Computed values

Q: What does GAM give for MgIn₂Se₄ in I4̄2m, no. 121 (remark: doubtful)?
A: The mean electronic relative permittivity is 6.486 and the long-wavelength refractive index (mean over directions) is 2.547.